Calculated properties

ωB97M-V/SMD//B3LYP-D4 predicts that Si–Si bond scission by OH⁻ in water for the silicon model cluster SiH₂(SiH₃)–SiH₃ (no additional explicit waters, 1 M etchant, associative pathway) (remark: this method missed its lab check; with so few waters the separated reactants lie too high, so the etchant seems too reactive) has a relative electronic energy of the pre-reactive complex (separated reactants set to zero) of -8.3 kJ mol⁻¹, an E_el(TS1, Si-O formation) − E_el(separated reactants) of -7.3 kJ mol⁻¹, a relative electronic energy of the first intermediate (adduct, separated reactants = 0) of -53.8 kJ mol⁻¹, an electronic energy of the second intermediate (bond cleaved, new group on the central atom) relative to the separated reactants of -53.9 kJ mol⁻¹, a ΔE(TS3, H transfer) relative to isolated reactants of -35.2 kJ mol⁻¹ and an E_el(product complex) − E_el(separated reactants) of -117.9 kJ mol⁻¹.